Simulation summary

bare β-Ga2O3(010), reaction Ga(HCOO)* + HCOOH(g) → Ga(HCOO)2* + H* (on O) at a top Ga atom (originally bonded to 3 O), 1.37 nm² cell by RPBE//r²SCAN+rVV10 (remark: not checked against measurements; a state may be metastable; the surface is metastable, as it has a lower form) -> reaction energy for uptake of the ligand -1.51 eV
GeSi3 in P-4m2, Au on Si's site, an ordered alloy, on the 2g site with 2 Si + 2 Ge neighbours at a mean 2.38 Å by r²SCAN with HSE06 band edges (remark: this method missed its lab check) -> highest thermodynamically stable charge state 1 e, q$_{min}$ (lowest stable charge state) -1 e
cubic diamond (C), substitutional arsenic atom ($\mathrm{As_{C}}$), charge 0, spin 1/2, about C3v symmetry, nucleus: C with 3 C at 1.52 Å and 1 As at 1.79 Å, 1.79 Å from the atom with the most spin by HSE06 (remark: the cell is far too small for this state) -> A(¹³C) principal value (smallest in magnitude) 86.6 MHz, ¹³C hyperfine tensor eigenvalue with the second-largest absolute value 86.6 MHz, largest-magnitude principal component of the carbon-13 HFC tensor 93.0 MHz, core spin-polarisation contribution to the ¹³C Fermi contact term -0.57 MHz
Mo in #229, [$\bar{1}$11]-oriented step edge on the (211) face, vicinal model: unreconstructed (523), single-height steps, terrace width = 11.1 Å by PBEsol -> step relaxation energy per period (unrelaxed minus relaxed) -78 meV, excess broken bonds over the flat terrace per repeat unit of the step edge (bond length ≤ 3.25 Å) 0.0, period along the step edge 2.71 Å, height of the surface step 1.28 Å
elementary step *NO → *N + *O on the Al-terminated (110) surface of Al$_3$Ti by r²SCAN+rVV10//rev-vdW-DF2 (remark: the same calculation in rev-vdW-DF2 missed its lab check) -> activation energy from the adsorbed reactant 0.12 eV
wz-CoO(0001) with 5.7 bridging OH nm⁻², as a model of the native oxide on cobalt, reaction [C5H7O2]* + Hf(NMe2)4 → NMe2* + [C5H7O2]Hf(NMe2)3* (Hf(NMe2)4 = tetrakis(dimethylamido)hafnium) at a full inhibitor layer of acetylacetone (enol) (bound by Hacac + OH* → C5H7O2* + H2O; 2.8 per nm²), 10 Pa gas pressure, 1.40 nm² cell by transition-state theory on r²SCAN+rVV10 (remark: not checked against measurements; a higher saddle may lie on the way; an unconfirmed saddle; other bonds change too; with estimated vibrations) -> base-10 logarithm of the Arrhenius A factor for reaction from the adsorbed precursor state in s⁻¹ at 250 °C 9.9, log10 of the first-order rate constant for reaction of the adsorbed species, in s⁻¹, at 250 °C -20.4
sublimation Cu3(C5H7N2)3(s) → Cu3(C5H7N2)3(g) (C5H7N2 has SMILES Cc1cc(C)[n-]n1), molecular crystal, SG P$\bar{1}$, 2 f.u./primitive cell by r²SCAN-D4//rev-vdW-DF2 (remark: the same calculation in rev-vdW-DF2 missed its lab check on differences between like compounds) -> electronic sublimation energy (no vibrational corrections) 192.5 kJ mol⁻¹, subl. enthalpy (298 K, ΔE$_{static}$ − 2RT approximation) 187.6 kJ mol⁻¹, D4 dispersion contribution to the static sublimation energy 108.2 kJ mol⁻¹
monoclinic ZrO2 in P21/c, C on O's site next to Mg on Zr's site, charge +4, at a 3-fold site of O, C1 symmetry, local vibrational mode: the highest of 3 by r2SCAN (remark: its lab check passed, but had no case like this) -> harmonic vibrational frequency 1613 cm⁻¹, harmonic frequency with ¹³C substituted for ¹²C at the defect C atom 1568 cm⁻¹
C54 TiSi$_2$ in #70, (010)-oriented top face, current lying in the (010) plane and normal to [100], single-crystalline, specularity p = 0, setting with a < b < c by r²SCAN + a Boltzmann size-effect model (remark: not checked against measurements; its bulk resistivity comes from a calculation that missed its lab check) -> resistivity of a 5 nm wide square wire at 295 K 35.7 μΩ cm, resistivity of a 10 nm wide square wire at 295 K 23.5 μΩ cm, resistivity of a 20 nm wide square wire at 295 K 17.3 μΩ cm
the second transition state in the aqueous cleavage of the Si-O bond of Si(OH)2F-OSi(OH)3 (a cluster model of SiO2) by HF2⁻, 3 further explicit waters, etchant at 1 mol/L, associative path; at this point: H transfer by B3LYP-D4/C-PCM -> Si–O_LG distance (LG: leaving group) 1.901 Å, imaginary frequency (absolute value) 143 cm⁻¹
gas-phase reaction AlMe3 + H2S → AlMe2(SH) + CH4 by r²SCAN-D4//PBE0-D3(BJ) (remark: not checked against measurements; the barrier from the reactants' complex may be much higher) -> enthalpy of activation, ΔH‡, at T = 298 K for a single step, with separated reactants as the zero of enthalpy -6.5 kJ mol⁻¹
α-Al2O3 in R-3c, interstitial Co, net spin 1 μB at charge 0 and 0 μB at charge -1 by HISS (remark: one charge is never the lowest (negative U); a lower electronic state was found; one vibration describes it poorly; such values missed their lab check) -> S (q = 0, from the q = -1 geometry) 53, effective harmonic phonon energy of the q = 0 potential energy curve in the 0/-1 configuration coordinate diagram 33 meV, S (q = -1, from the q = 0 geometry) 57, effective harmonic phonon energy of the q = -1 potential energy curve in the 0/-1 configuration coordinate diagram 35 meV, spectral width of the emission at T = 0 K (h⁺ capture, initial q = -1) 0.55 eV
gas-phase dissociation tBuF → CH3CFCH3 + CH3, parent molecule: tert-butyl fluoride by r²SCAN-D4//ωB97X-D3(BJ) (remark: not checked against measurements) -> bond dissociation energy at 0 K 3.41 eV
La_i in amorphous SiO$_2$, in the 0 charge state, mean over the most stable site of each cell by r2SCAN (remark: not checked against measurements; a learned potential made the glass) -> solution energy with bulk lanthanum as the reference state 0.04 eV, solution energy referenced to the isolated La atom -3.89 eV
reaction Mo(HN(CH3)2)(N(CH3)2)(NH2)* → Mo(N(CH3)2)(NH2)* + HN(CH3)2* on Mo/N-terminated β-Mo2N(001) by RPBE//rev-vdW-DF2 (remark: only an estimate, as no saddle converged) -> activation energy from the adsorbed reactant 0.62 eV
elementary step CH$_3$CCH* → CH$_3$CC* + H* on the Si-terminated (011) surface of PtSi (axes b < a < c) by optB88-vdW//rev-vdW-DF2 (remark: the same calculation in rev-vdW-DF2 missed its lab check) -> activation energy from the adsorbed reactant 2.01 eV, E$_{TS}$ − E(gas-phase reactant) -0.21 eV